Computed values

Within r2SCAN meta-GGA, Hf6Co7Al16 (Fm-3m) is found to have a volume of 14.6 Å³ per atom. Within a learned potential, quasi-harmonic to first order, on a structure that the potential relaxed and DFT didn't, the Mg-Ti-Rh compound Mg2TiRh3 (Cmmm) is found to have a thermal expansion along c at 300 K by a learned potential of 10.8 10⁻⁶/K. Within r2SCAN meta-GGA, PtBi2 (P31m) is found to have a net moment of 0.00 μB per atom. the yttrium scandium oxide YSc3O6 (Ia-3) was studied in r²SCAN+rVV10, where its bulk modulus equals 178 GPa. Within RPBE, a (001) slab of Zr-Co-Ga compound Zr2Co2Ga (Immm) is found to have an adsorption energy of N by RPBE of -1.49 eV. Within HSE06 hybrid DFT, Ge4SiSe6 (Cc) is found to have a computed band gap of 1.67 eV. Within DD-RSH-CAM with spin-orbit coupling, Bi3SbO7 (P-1) is found to have a computed excess of the least direct gap over the band gap by DD-RSH-CAM of 0.07 eV. A (10-11) slab of yttrium magnesium silicide YMg2Si2 (P-3m1) was studied in r2SCAN meta-GGA, where its surface energy equals 0.80 J/m². the Sr-Mg-Ni compound SrMgNi2 (Pmma) was studied in r2SCAN meta-GGA, where its density equals 4.73 g/cm³, its energy above competing phases equals 112 meV/atom, its cohesive energy equals 3.22 eV/atom and its states at Fermi level equals 0.66 per eV per atom. Pb on Mg's site in MgIn2SnAs4 (I-42m) was studied in the study of a defect (r²SCAN+rVV10, along one configuration coordinate), where its width of the defect's emission band at half its height, at 300 K equals 0.21 eV and its defect's Huang-Rhys factor equals 7.1. PdN6O14 (P2_1/c) was studied in r2SCAN meta-GGA, where its energy of formation equals -0.19 eV per atom. NiHfBr6 (P-31c) was studied in r²SCAN+rVV10, where its volume equals 28.2 Å³ per atom.